Computed values

ordered In0.5Ga0.5S0.5Se0.5, 2D form / PBEsol+D3(BJ) (remark: doubtful) / E_vac − E_VBM: 5.99 eV
SnO, sheet / r²SCAN / E_vac − E_VBM: 5.69 eV
GeSb2Te4, 2D form / GGA-PBEsol (remark: doubtful) / E_vac − E_VBM: 5.03 eV
ZrPtSe2Te2, 2D form, +1.5% equibiaxial in-plane strain / GGA-PBEsol (remark: doubtful) / E_vac − E_VBM: 4.87 eV
SnBi2Te4, 2D form, lattice parameters set to GeBi2Te4 values / GGA-PBEsol / E_vac − E_VBM: 4.85 eV
Zn2PBr, sheet, -1.5% uniaxial strain along a shortest lattice vector / PBEsol+D3 (remark: doubtful) / E_vac − E_VBM: 4.26 eV
CsF, 2D form / LDA / E_vac − E_VBM: 5.41 eV
CoCrCl6, sheet, +4% uniaxial strain along a shortest lattice vector / LDA / E_vac − E_VBM: 6.37 eV
W2MoS3Se3, 2D form, +3% equibiaxial in-plane strain / GGA-PBEsol (remark: doubtful) / E_vac − E_VBM: 5.31 eV
Bi2SeTe2, 2D form / PBEsol+SOC (remark: doubtful) / E_vac − E_VBM: 5.71 eV
SbVC2, 2D form / GGA-PBEsol (remark: doubtful) / E_vac − E_VBM: 5.94 eV
ZnO, 2D form, +3% equibiaxial in-plane strain / PBE+D4+U / E_vac − E_VBM: 4.83 eV
ordered Zr0.5Hf0.5PCl, 2D form / GGA-PBEsol (remark: doubtful) / E_vac − E_VBM: 6.56 eV
SnSb2Te4, 2D form, +3% equibiaxial in-plane strain / r²SCAN / E_vac − E_VBM: 5.23 eV
MoSe2, 2D form / LDA / E_vac − E_VBM: 5.63 eV
In6TeS2Se3, 2D form / LAK (remark: doubtful) / E_vac − E_VBM: 6.16 eV